DFT results

When Au₂BiNi₆SbSn₄ in No. 1 is calculated with N12, the electronic density of states near the Fermi level (within about 0.4 eV) is 0.494 states/eV per atom.

We ran LDA on HfZrNb2Ga2 in P4/mmm and found that its electronic density of states near the Fermi level (within about 0.4 eV) is 0.775 states/eV per atom.

We ran vdW-DF2 on NaO₄Ti₂ in No. 62 and found that its electronic density of states near the Fermi level (within about 0.4 eV) is 0.543 states/eV per atom, its spin polarisation of the electronic states near the Fermi level is 49.71 % and its maximum atom-resolved spin moment is 0.454 Bohr magnetons.

When KNa2Pb2Cl8 in P-1 is calculated with PBEsol (remark: doubtful: the average over energy may be far from the value at the Fermi level itself, and can even change the other way), the electronic density of states near the Fermi level (within about 0.4 eV) is 0.306 states/eV per atom.

We ran r2SCAN on CrNi₉Sc₂ in No. 123 and found that its electronic density of states near the Fermi level (within about 0.4 eV) is 0.866 states/eV per atom, its spin polarisation of the electronic states near the Fermi level is 53.39 % and its maximum atom-resolved spin moment is 2.593 Bohr magnetons.

When HfSe₂Te₆TiV₂ in No. 1 (in the HfTiZr₂Se₂Te₆ lattice) is calculated with rVV10, the electronic density of states near the Fermi level (within about 0.4 eV) is 0.669 states/eV per atom, the spin polarisation of the electronic states near the Fermi level is 54.68 % and the maximum atom-resolved spin moment is 1.564 Bohr magnetons.

We ran HSE06 on Ti2NbCu12 in I4/m and found that its electronic density of states near the Fermi level (within about 0.4 eV) is 0.461 states/eV per atom.

When CuNi₇Sn₈ in No. 164 is calculated with PBEsol, the electronic density of states near the Fermi level (within about 0.4 eV) is 0.471 states/eV per atom, the Voigt–Reuss–Hill shear modulus is 53.66 GPa, the VRH Young's modulus is 140.7 GPa, the c11 is 173.1 GPa, the c12 is 106.6 GPa and the c13 is 88.36 GPa.

When C₈Si₆TaV in No. 6 is calculated with PBEsol, the electronic density of states near the Fermi level (within about 0.4 eV) is 0.242 states/eV per atom, the spin polarisation of the electronic states near the Fermi level is 0.66 % and the maximum atom-resolved spin moment is 0.403 Bohr magnetons.

When CrGa in No. 221 (+0.8% uniaxial deformation along [111]) is calculated with PBEsol, the electronic density of states near the Fermi level (within about 0.4 eV) is 0.915 states/eV per atom, the maximum atom-resolved spin moment is 2.610 Bohr magnetons, the energy difference ΔE with respect to the unstrained lattice is 0.388 meV atom⁻¹ and the uniaxial tensile stress (negative in compression) is 1.363 GPa.

We ran rev-vdW-DF2 on C₁₀H₆As₄O₄ in No. 69 (+2.4% (001) biaxial strain, out-of-plane dimension fixed) and found that its electronic density of states near the Fermi level (within about 0.4 eV) is 0.057 states/eV per atom.

We ran r²SCAN+D4 on C₁₂H₁₂Br₂Cl₂AuN₂ in No. 2 and found that its electronic density of states near the Fermi level (within about 0.4 eV) is 0.091 states/eV per atom.